Calculated properties

Crystal & Functional & Remark & Calculated optical gap E_opt from Tauc extrapolation [eV] \\
\hline
amorphous As0.2Sb0.27Te0.53 & r²SCAN with HSE06's shift & a learned potential made the glass; this method failed a lab check: Tauc gap, between like materials & 0.658 \\